At the GGA-PBEsol level, barium beryllium nitride (Ba₂BeN₂) (space group I4/mmm) (ε_[100] = +0.75%, uniaxial) (remark: doubtful) shows a direction-averaged optical dielectric constant of 6.738 and a mean long-wavelength refractive index of 2.596.